compound & space group & theory & density of states within about 0.2 eV of the Fermi level [states/eV per atom] \\
\hline
HgBaSbH & P4/nmm & DFT-r2SCAN & 0.176 \\
Ti$_{2}$NbSiC$_{4}$ & P3m1 & optB88-vdW & 0.447 \\